First-principles data

| Formula | Symmetry | Theory | Result |
|---|---|---|---|
| Ba5In5Si | P-6m2 | r2SCAN | electric field gradient V<sub>zz</sub> at Si -0.80 ×10²¹ V/m²; asymmetry parameter of the electric field gradient at Si 0.00 |
| Cu<sub>2</sub>SnS<sub>3</sub> | Cmc2<sub>1</sub>, orthorhombic | r2SCAN | electric field gradient V<sub>zz</sub> at Cu 3.17 ×10²¹ V/m²; asymmetry parameter of the electric field gradient at Cu 0.10; magnitude of C<sub>Q</sub>(Cu) 16.9 MHz; highest ν<sub>NQR</sub>(Cu) 8.46 MHz; electric field gradient V<sub>zz</sub> at Sn -11.5 ×10²¹ V/m²; asymmetry parameter of the electric field gradient at Sn 0.72 |
| La2Cu2Si3 | Cmcm | r2SCAN | electric field gradient V<sub>zz</sub> at Cu -1.45 ×10²¹ V/m²; asymmetry parameter of the electric field gradient at Cu 0.18; magnitude of C<sub>Q</sub>(Cu) 7.70 MHz; highest ν<sub>NQR</sub>(Cu) 3.87 MHz |
| La3Rh2Zn | P4/mmm | r2SCAN | electric field gradient V<sub>zz</sub> at Rh -2.38 ×10²¹ V/m²; asymmetry parameter of the electric field gradient at Rh 0.00; electric field gradient V<sub>zz</sub> at Zn 2.98 ×10²¹ V/m²; asymmetry parameter of the electric field gradient at Zn 0.00; magnitude of C<sub>Q</sub>(Zn) 8.80 MHz; highest ν<sub>NQR</sub>(Zn) 2.64 MHz |
| ReBr<sub>5</sub> | P-1, triclinic | r2SCAN+rVV10 | electric field gradient V<sub>zz</sub> at Re -10.1 ×10²¹ V/m²; asymmetry parameter of the electric field gradient at Re 0.58; magnitude of C<sub>Q</sub>(Re) 472 MHz; highest ν<sub>NQR</sub>(Re) 134 MHz |
| Ni<sub>4</sub>TiS<sub>4</sub> | I-42m, tetragonal | r2SCAN | electric field gradient V<sub>zz</sub> at Ti 0.50 ×10²¹ V/m²; asymmetry parameter of the electric field gradient at Ti 0.00; magnitude of C<sub>Q</sub>(Ti) 3.00 MHz; highest ν<sub>NQR</sub>(Ti) 0.642 MHz; electric field gradient V<sub>zz</sub> at S -4.00 ×10²¹ V/m²; asymmetry parameter of the electric field gradient at S 0.03 |
| Sc3Mg3Rh2 | P-62m | r2SCAN | electric field gradient V<sub>zz</sub> at Sc 4.33 ×10²¹ V/m²; asymmetry parameter of the electric field gradient at Sc 0.47; magnitude of C<sub>Q</sub>(Sc) 23.0 MHz; highest ν<sub>NQR</sub>(Sc) 4.83 MHz; electric field gradient V<sub>zz</sub> at Mg -1.51 ×10²¹ V/m²; asymmetry parameter of the electric field gradient at Mg 0.90 |
| CuScSnSe<sub>3</sub> | P2<sub>1</sub>/m, monoclinic | r2SCAN | electric field gradient V<sub>zz</sub> at Cu 1.36 ×10²¹ V/m²; asymmetry parameter of the electric field gradient at Cu 0.27; magnitude of C<sub>Q</sub>(Cu) 7.26 MHz; highest ν<sub>NQR</sub>(Cu) 3.67 MHz; electric field gradient V<sub>zz</sub> at Sc 0.99 ×10²¹ V/m²; asymmetry parameter of the electric field gradient at Sc 0.93 |